{"formula": "theta-Al2Cu", "sg": "I4/mcm", "case": "Ag substituting for Cu, 1 in 8", "xc": "PET-OMat-S (machine-learned potential)", "substitutional energy [eV]": 0.75}